Calculations on an In atom (bonded to 5 O; 2.66 Å from the defect) at an O vacancy (charge +2; the missing O was bonded to 2 In, 1 Ga and 1 Zn; nearest metals Ga at 2.1 Å, In at 2.3 Å, Zn at 2.5 Å, In at 2.7 Å and Ga at 3.6 Å) in amorphous In-Ga-Zn oxide (In:Ga:Zn = 1:3:2) with r²SCAN (remark: not checked against measurements; a learned potential made the glass; includes a lasting rearrangement of the glass; without the cell's charged background, about 0.2 eV higher per unit of positive charge; with the core hole its sign may differ) yield an In 1s BE shift (initial state only) vs. mean In BE of the defect-free film of 0.55 eV and an initial-state chemical shift of the In 1s XPS binding energy from the same atom's defect-free value of 0.36 eV.
Calculations on an In atom (bonded to 6 O; 3.92 Å from the defect) at an O vacancy holding one H (charge -1; as H on metal; the missing O was bonded to 2 In and 2 Zn; nearest metals Ga at 1.6 Å, In at 1.6 Å, Zn at 2.1 Å, Ga at 3.2 Å and Zn at 3.4 Å) in amorphous In-Ga-Zn oxide (In:Ga:Zn = 3:1:1) with r²SCAN (remark: not checked against measurements; a learned potential made the glass; it may ionize in a larger cell; metals trap two of the electrons, and in HSE06 such forms are almost never as stable as charge +1; without the cell's charged background, about 0.2 eV higher per unit of positive charge; with the core hole its sign may differ) yield an In 1s BE shift (initial state only) vs. mean In BE of the defect-free film of -0.39 eV and an initial-state chemical shift of the In 1s XPS binding energy from the same atom's defect-free value of 0.03 eV.
Calculations on an In atom (bonded to 5 O; 2.58 Å from the defect) at interstitial H (charge +1; as a hydroxyl; nearest metals In at 2.6 Å, In at 2.6 Å, In at 2.7 Å, Ga at 2.8 Å and Ga at 2.8 Å) in amorphous InGaZnO4 of low density (5.53 g/cm³) with r²SCAN (remark: not checked against measurements; a learned potential made the glass; includes a lasting rearrangement of the glass; without the cell's charged background, about 0.2 eV higher per unit of positive charge; with the core hole its sign may differ) yield an In 1s BE shift (initial state only) vs. mean In BE of the defect-free film of 0.64 eV and an initial-state chemical shift of the In 1s XPS binding energy from the same atom's defect-free value of 0.22 eV.
Calculations on an In atom (bonded to 6 O; 3.54 Å from the defect) at an O vacancy holding one H (charge -1; as H on metal; the missing O was bonded to 3 In; nearest metals In at 2.1 Å, In at 2.4 Å, In at 2.5 Å, In at 3.2 Å and In at 3.6 Å) in amorphous form of In$_{2}$O$_{3}$ with r²SCAN (remark: not checked against measurements; a learned potential made the glass; it may ionize in a larger cell; metals trap two of the electrons, and in HSE06 such forms are almost never as stable as charge +1; includes a lasting rearrangement of the glass; without the cell's charged background, about 0.2 eV higher per unit of positive charge; with the core hole its sign may differ) yield an In 1s BE shift (initial state only) vs. mean In BE of the defect-free film of 0.17 eV and an initial-state chemical shift of the In 1s XPS binding energy from the same atom's defect-free value of 0.01 eV.
Calculations on an In atom (with a share of the trapped electrons; neighbours O at 2.16, 2.20, 2.30 and 2.37 Å; nearest metal In at 2.81 Å; 4.07 Å from the defect) at interstitial H (charge -1; as a hydroxyl; nearest metals In at 2.6 Å, In at 2.7 Å, In at 3.0 Å, In at 3.0 Å and In at 3.1 Å) in amorphous In-Ga-Zn oxide (In:Ga:Zn = 3:1:2) with r²SCAN (remark: not checked against measurements; a learned potential made the glass; the structure isn't a minimum in HSE06; it may ionize in a larger cell; metals trap two of the electrons, and in HSE06 such forms are almost never as stable as charge +1; includes a lasting rearrangement of the glass; without the cell's charged background, about 0.2 eV higher per unit of positive charge; with the core hole its sign may differ) yield an In 1s BE shift (initial state only) vs. mean In BE of the defect-free film of 0.20 eV and an initial-state chemical shift of the In 1s XPS binding energy from the same atom's defect-free value of 0.47 eV.
With r²SCAN, we obtain for an In atom (bonded to 5 O; 2.96 Å from the defect) at an O vacancy (charge 0; the missing O was bonded to 3 In; nearest metals In at 1.3 Å, In at 2.2 Å, In at 3.0 Å, Zn at 3.3 Å and In at 3.3 Å) in non-crystalline In–Ga–Zn oxide with [In]:[Ga]:[Zn] = 5:1:6 (remark: not checked against measurements; a learned potential made the glass; includes a lasting rearrangement of the glass; with the core hole its sign may differ) an In 1s BE shift (initial state only) vs. mean In BE of the defect-free film of 0.01 eV and an initial-state chemical shift of the In 1s XPS binding energy from the same atom's defect-free value of -0.18 eV.
Calculations on an In atom (bonded to 5 O and 1 H; to 5 O without the defect; 2.32 Å from the defect) at interstitial H (charge -1; as H on metal; nearest metals Ga at 1.5 Å, In at 2.3 Å, Zn at 2.5 Å, Zn at 2.5 Å and Zn at 3.1 Å) in amorphous In-Ga-Zn oxide (In:Ga:Zn = 1:1:4) with r²SCAN (remark: not checked against measurements; a learned potential made the glass; usually not the lowest form at this charge; includes a lasting rearrangement of the glass; without the cell's charged background, about 0.2 eV higher per unit of positive charge; with the core hole its sign may differ) yield an In 1s BE shift (initial state only) vs. mean In BE of the defect-free film of 0.01 eV and an initial-state chemical shift of the In 1s XPS binding energy from the same atom's defect-free value of -0.08 eV.
With r²SCAN, we obtain for an In atom (bonded to 5 O; 3.13 Å from the defect) at an O vacancy (charge 0; the missing O was bonded to 2 In and 1 Zn; nearest metals In at 1.7 Å, Zn at 2.0 Å, In at 2.2 Å, In at 3.1 Å and Zn at 3.8 Å) in a-InZnO (In:Zn = 1:1) (remark: not checked against measurements; a learned potential made the glass; with the core hole its sign may differ) an In 1s BE shift (initial state only) vs. mean In BE of the defect-free film of -0.10 eV and an initial-state chemical shift of the In 1s XPS binding energy from the same atom's defect-free value of 0.07 eV.